Calculated properties

h-BN in P63/mmc, Li on B's site by HSE06 -> ZPL energy for electron capture by the 0 charge state 3.03 eV, structural relaxation energy after a defect of charge 0 captures an electron 0.58 eV, mean phonon energy E_ph for capture of an electron by the 0 charge state 114 meV, lower bound to the Huang-Rhys S factor for electron capture at a centre in charge state 0 5.1, classical activation energy for non-radiative electron capture by a centre of charge 0 2.56 eV, E_em (radiative e⁻ capture, initial charge 0) 2.44 eV
orthorhombic HfZrO4 in Cmmm, B_O, 4j position with 2 Hf + 1 Zr coordination, d_mean = 2.10 Å by DD-RSH-CAM (remark: an unsure finite-size correction; a charge may not be stable) -> E_ZPL (hole capture, initial charge +4) 3.87 eV, Franck–Condon shift for hole capture at charge +4 1.21 eV, avg. phonon energy (h⁺ capture at q = +4) 63 meV, lower bound on the Huang–Rhys factor S for hole capture in charge state +4 19.2, crossing-point barrier for nonradiative multiphonon hole capture by the center in charge state +4 1.46 eV, vertical emission energy for radiative hole capture by the +4 state 2.66 eV
4H-SiC in P6_3mc, N_i by HSE06 (remark: a lower state may be missing; this method missed its lab check on levels) -> E_ZPL (hole capture, initial charge -1) 2.05 eV, Franck–Condon shift for hole capture at charge -1 1.33 eV, avg. phonon energy (h⁺ capture at q = -1) 62 meV, crossing-point barrier for nonradiative multiphonon hole capture by the center in charge state -1 0.09 eV
monoclinic HfO2, vanadium atom occupying a Hf lattice site by r2SCAN with HSE06 band edges (remark: this method missed its lab check on levels) -> ZPL energy for electron capture by the 0 charge state 3.02 eV, structural relaxation energy after a defect of charge 0 captures an electron 1.05 eV, mean phonon energy E_ph for capture of an electron by the 0 charge state 76 meV, lower bound to the Huang-Rhys S factor for electron capture at a centre in charge state 0 13.8, classical activation energy for non-radiative electron capture by a centre of charge 0 0.93 eV, full width at half maximum of the emission band at 300 K for electron capture at charge 0 0.70 eV
orthorhombic Si2CN4 in Aea2, Na_i by DD-RSH-CAM (remark: a lower state may be missing; the carriers may be the host's own; this method missed its lab check on levels) -> E_ZPL (hole capture, initial charge 0) 5.07 eV, Franck–Condon shift for hole capture at charge 0 2.37 eV, avg. phonon energy (h⁺ capture at q = 0) 112 meV, crossing-point barrier for nonradiative multiphonon hole capture by the center in charge state 0 0.77 eV, vertical emission energy for radiative hole capture by the 0 state 2.70 eV, emission FWHM at 300 K for hole capture in charge state 0 1.23 eV
alpha-quartz GeO2 in P3121, Cr on Ge's site by DD-RSH-CAM (remark: this method missed its lab check on levels) -> E_ZPL (hole capture, initial charge -1) 5.66 eV, Franck–Condon shift for hole capture at charge -1 1.61 eV, avg. phonon energy (h⁺ capture at q = -1) 93 meV, crossing-point barrier for nonradiative multiphonon hole capture by the center in charge state -1 2.55 eV, vertical emission energy for radiative hole capture by the -1 state 4.05 eV, emission FWHM at 300 K for hole capture in charge state -1 0.94 eV
zinc-blende GeSi, O_Ge by DD-RSH-CAM (remark: a less sure level) -> ZPL energy for electron capture by the 0 charge state 0.51 eV
polar orthorhombic ZrO2, C_Zr by r2SCAN with HSE06 band edges + a polaron self-interaction correction -> ZPL energy for electron capture by the +1 charge state 4.56 eV, structural relaxation energy after a defect of charge +1 captures an electron 1.14 eV, mean phonon energy E_ph for capture of an electron by the +1 charge state 60 meV, lower bound to the Huang-Rhys S factor for electron capture at a centre in charge state +1 19.1, classical activation energy for non-radiative electron capture by a centre of charge +1 2.56 eV, full width at half maximum of the emission band at 300 K for electron capture at charge +1 0.68 eV
corundum-type Ga2O3, Y_Ga by DD-RSH-CAM -> ZPL energy for electron capture by the +1 charge state 4.46 eV, structural relaxation energy after a defect of charge +1 captures an electron 1.62 eV, mean phonon energy E_ph for capture of an electron by the +1 charge state 53 meV, lower bound to the Huang-Rhys S factor for electron capture at a centre in charge state +1 30.6, classical activation energy for non-radiative electron capture by a centre of charge +1 1.25 eV, E_em (radiative e⁻ capture, initial charge +1) 2.84 eV
monoclinic GaAl7N8 in Cm, Sb_Ga, alloy with an ordered atomic arrangement by r2SCAN with HSE06 band edges (remark: an unsure finite-size correction; a charge may not be stable) -> E_ZPL (hole capture, initial charge +1) 3.12 eV, Franck–Condon shift for hole capture at charge +1 0.99 eV, avg. phonon energy (h⁺ capture at q = +1) 76 meV, lower bound on the Huang–Rhys factor S for hole capture in charge state +1 13.0, crossing-point barrier for nonradiative multiphonon hole capture by the center in charge state +1 1.15 eV, emission FWHM at 300 K for hole capture in charge state +1 0.68 eV
wurtzite GaN, Ca_Ga by DD-RSH-CAM (remark: a lower state may be missing; this method missed its lab check on levels) -> ZPL energy for electron capture by the 0 charge state 2.77 eV, structural relaxation energy after a defect of charge 0 captures an electron 0.66 eV, mean phonon energy E_ph for capture of an electron by the 0 charge state 56 meV, lower bound to the Huang-Rhys S factor for electron capture at a centre in charge state 0 11.8, classical activation energy for non-radiative electron capture by a centre of charge 0 1.69 eV, E_em (radiative e⁻ capture, initial charge 0) 2.11 eV
α-AlF3, W_i by r2SCAN with HSE06 band edges (remark: a lower state may be missing; an unsure finite-size correction) -> ZPL energy for electron capture by the +3 charge state 6.54 eV, structural relaxation energy after a defect of charge +3 captures an electron 3.13 eV, mean phonon energy E_ph for capture of an electron by the +3 charge state 44 meV, lower bound to the Huang-Rhys S factor for electron capture at a centre in charge state +3 72.0, classical activation energy for non-radiative electron capture by a centre of charge +3 0.93 eV, full width at half maximum of the emission band at 300 K for electron capture at charge +3 1.05 eV
rhombohedral ZnInGaO4 in R3m, K_Ga by HSE06 (remark: may be too deep) -> ZPL energy for electron capture by the -1 charge state 1.53 eV, structural relaxation energy after a defect of charge -1 captures an electron 1.14 eV, mean phonon energy E_ph for capture of an electron by the -1 charge state 42 meV, lower bound to the Huang-Rhys S factor for electron capture at a centre in charge state -1 27.4, classical activation energy for non-radiative electron capture by a centre of charge -1 0.03 eV
rhombohedral YOF, H_F by HSE06 (remark: a charge may not be stable; the carriers may be the host's own) -> E_ZPL (hole capture, initial charge -1) 6.16 eV, Franck–Condon shift for hole capture at charge -1 1.21 eV, avg. phonon energy (h⁺ capture at q = -1) 63 meV, lower bound on the Huang–Rhys factor S for hole capture in charge state -1 19.1, crossing-point barrier for nonradiative multiphonon hole capture by the center in charge state -1 5.08 eV, vertical emission energy for radiative hole capture by the -1 state 4.95 eV
monoclinic ScAl7N8 in Cm, W_Sc, alloy with an ordered atomic arrangement by DD-RSH-CAM -> ZPL energy for electron capture by the +2 charge state 3.05 eV, structural relaxation energy after a defect of charge +2 captures an electron 0.80 eV, mean phonon energy E_ph for capture of an electron by the +2 charge state 96 meV, lower bound to the Huang-Rhys S factor for electron capture at a centre in charge state +2 8.3, classical activation energy for non-radiative electron capture by a centre of charge +2 1.58 eV, E_em (radiative e⁻ capture, initial charge +2) 2.25 eV
rutile SnO2 in P4_2/mnm, Sr_Sn by r2SCAN with HSE06 band edges + a polaron self-interaction correction -> ZPL energy for electron capture by the -1 charge state 1.31 eV, structural relaxation energy after a defect of charge -1 captures an electron 1.05 eV, mean phonon energy E_ph for capture of an electron by the -1 charge state 51 meV, lower bound to the Huang-Rhys S factor for electron capture at a centre in charge state -1 20.6, classical activation energy for non-radiative electron capture by a centre of charge -1 0.02 eV